Q: What does hybrid DFT (HSE06) give for Sc4Zn3CuSn4 in Imm2, no. 44?
A: The ΔHf is -0.50 eV per atom.